Within r2SCAN+rVV10, Li2MgSnSe4 in P21, monoclinic is found to have a formation energy per atom of -1.08 eV/atom. AgPaO3 in R-3c was studied in TASK, where its theoretical E_g^dir − E_g (TASK) equals 0.15 eV.